Simulation summary

Within r2SCAN+rVV10, LuGaTe3 in Cmc21 is found to have an orientationally averaged effective hole mass (harmonic average) of 0.324 m_0.
Cu3PS4 in I-42m was studied in DFT (LDA), where its orientationally averaged effective hole mass (harmonic average) equals 0.397 m_0.
CdAsS2Br in C2/m, no. 12 was studied in DFT-r2SCAN, where its orientationally averaged effective hole mass (harmonic average) equals 0.843 m_0.
Within DFT-HSE06, CsHF in C2/m, no. 12 (remark: doubtful) is found to have an orientationally averaged effective hole mass (harmonic average) of 1.876 m_0.
AlScY2N4 in R3m, no. 160 was studied in DFT-r2SCAN, where its orientationally averaged effective hole mass (harmonic average) equals 0.429 m_0.
Within DFT-PBEsol, ordered AlP0.6Sb0.4 in Imm2, no. 44 (remark: doubtful: the gap is so narrow that the bands may be inverted) is found to have an orientationally averaged effective hole mass (harmonic average) of 0.306 m_0.
In3BP4 in P-4m2 was studied in TM (remark: doubtful: the gap is so narrow that the bands may be inverted), where its orientationally averaged effective hole mass (harmonic average) equals 0.167 m_0.
Within DFT-r2SCAN, VRbCl6 in F-43m, no. 216 (remark: doubtful) is found to have an orientationally averaged effective hole mass (harmonic average) of 1.798 m_0.
Hf3Te2SH3Br3 in Cm, no. 8 was studied in r2SCAN+D3(BJ), where its orientationally averaged effective hole mass (harmonic average) equals 0.689 m_0, its largest normal-mode wavenumber at the simulation cell's Brillouin-zone center equals 1198 1/cm and its ΔE_mix vs. R3m HfSHBr and R3m HfTeHBr equals 0.945 meV atom⁻¹.
NaCs2AsBrCl5 in I4mm, no. 107 was studied in DFT-PBEsol (remark: doubtful), where its orientationally averaged effective hole mass (harmonic average) equals 2.087 m_0.
Sn3AsO4F3 in R3, no. 146 was studied in DFT (LDA) (remark: doubtful), where its orientationally averaged effective hole mass (harmonic average) equals 3.829 m_0.
Within DFT-r2SCAN, PtLiCsF6 in P312, no. 149 (remark: doubtful) is found to have an orientationally averaged effective hole mass (harmonic average) of 6.457 m_0.
Nb3ZrO6 in R-3, no. 148 was studied in DFT-PBEsol, where its orientationally averaged effective hole mass (harmonic average) equals 2.453 m_0, its GH equals 62.83 GPa, its VRH-averaged elastic modulus E equals 164.4 GPa, its C11 equals 223.8 GPa, its C12 equals 107.4 GPa and its C13 equals 100.8 GPa.
Within DFT-PBEsol, CdBeMg4Te6 in Cm, no. 8 is found to have an orientationally averaged effective hole mass (harmonic average) of 0.430 m_0, a GH of 14.02 GPa, a VRH-averaged elastic modulus E of 37.65 GPa, a largest normal-mode wavenumber at the simulation cell's Brillouin-zone center of 420.1 1/cm, a ΔE_mix vs. P31m Be5CdTe6 and P31m Mg5CdTe6 of 13.40 meV atom⁻¹ and a Poisson's ratio from the Hill-averaged bulk and shear moduli of 0.343.
Se4I4Br3Cl in P1 was studied in DFT (LDA), where its orientationally averaged effective hole mass (harmonic average) equals 0.841 m_0.
Within TASK, ordered Sr0.75Ca0.25O in Cmmm, no. 65 is found to have an orientationally averaged effective hole mass (harmonic average) of 0.994 m_0.